- amorphous Ge23Se47Te30: r2SCAN+rVV10 (remark: a learned potential made the glass) average Z*(Ge) 2.46 e, average Z*(Se) -1.30 e, average Z*(Te) 0.17 e
- amorphous Ge8S65Te27: r2SCAN+rVV10 (remark: a learned potential made the glass) average Z*(Ge) 2.75 e, average Z*(S) -0.78 e, average Z*(Te) 1.03 e
- amorphous SiO2-La2O3-Al2O3 (16.2 mol% La2O3 and 8.8 mol% Al2O3, balance SiO2): r2SCAN+rVV10 (remark: a learned potential made the glass) average Z*(Al) 2.77 e, average Z*(La) 3.92 e, average Z*(O) -1.85 e, average Z*(Si) 3.22 e
- amorphous Ta2O5-Nb2O5-Bi2O3-GeO2 (19.8 mol% GeO2, 15.3 mol% Nb2O5 and 9.9 mol% Bi2O3, balance Ta2O5): r2SCAN+rVV10 (remark: a learned potential made the glass) average Z*(Bi) 4.41 e, average Z*(Ge) 4.08 e, average Z*(Nb) 6.02 e, average Z*(O) -2.50 e, average Z*(Ta) 6.31 e
- amorphous In2O3-SiO2-SnO2-ZnO (22.6 mol% SiO2, 15 mol% SnO2 and 12 mol% ZnO, balance In2O3): r2SCAN+rVV10 (remark: a learned potential made the glass) average Z*(In) 3.26 e, average Z*(O) -2.05 e, average Z*(Si) 3.28 e, average Z*(Sn) 3.96 e, average Z*(Zn) 2.16 e
- amorphous Ge36S25Te39: r2SCAN+rVV10 (remark: a learned potential made the glass) average Z*(Ge) 2.27 e, average Z*(S) -2.00 e, average Z*(Te) -0.84 e
- amorphous Si79B21 oxynitride with 20% N: r2SCAN+rVV10 (remark: a learned potential made the glass; the cells have voids) average Z*(B) 2.18 e, average Z*(N) -1.95 e, average Z*(O) -1.66 e, average Z*(Si) 3.19 e
- amorphous As18Se41Si23Te18: r2SCAN+rVV10 (remark: a learned potential made the glass) average Z*(As) 0.53 e, average Z*(Se) -1.26 e, average Z*(Si) 2.18 e, average Z*(Te) -0.44 e
- an amorphous solid of 70.5% SiO2, 10.4% CaO, 13.2% Na2O, 5.9% MgO by moles: r2SCAN+rVV10 (remark: a learned potential made the glass) average Z*(Ca) 2.28 e, average Z*(Mg) 1.95 e, average Z*(Na) 1.08 e, average Z*(O) -1.64 e, average Z*(Si) 3.07 e
- amorphous HfO2-Sc2O3 (29.9 mol% Sc2O3, balance HfO2): r2SCAN+rVV10 (remark: a learned potential made the glass) average Z*(Hf) 4.98 e, average Z*(O) -2.50 e, average Z*(Sc) 3.80 e
- amorphous Zn45In34Sn21 oxide: r2SCAN+rVV10 (remark: a learned potential made the glass) average Z*(In) 3.27 e, average Z*(O) -2.11 e, average Z*(Sn) 3.95 e, average Z*(Zn) 2.15 e
- amorphous In0.81Ga0.19O1.5: r2SCAN+rVV10 (remark: a learned potential made the glass) average Z*(Ga) 3.01 e, average Z*(In) 3.25 e, average Z*(O) -2.14 e
- amorphous Ge32S48Te20: r2SCAN+rVV10 (remark: a learned potential made the glass) average Z*(Ge) 2.54 e, average Z*(S) -1.58 e, average Z*(Te) -0.29 e
- amorphous Nb2O5-HfO2-TeO2 (42.9 mol% Nb2O5 and 10 mol% TeO2, balance HfO2): r2SCAN+rVV10 (remark: a learned potential made the glass) average Z*(Hf) 5.52 e, average Z*(Nb) 5.96 e, average Z*(O) -2.49 e, average Z*(Te) 4.52 e
- amorphous Ga25Ge40Se35: r2SCAN+rVV10 (remark: a learned potential made the glass) average Z*(Ga) 2.32 e, average Z*(Ge) 0.49 e, average Z*(Se) -2.23 e
- amorphous Si84Sr16 oxynitride with 73% N: r2SCAN+rVV10 (remark: a learned potential made the glass) average Z*(N) -2.32 e, average Z*(O) -2.00 e, average Z*(Si) 3.11 e, average Z*(Sr) 2.54 e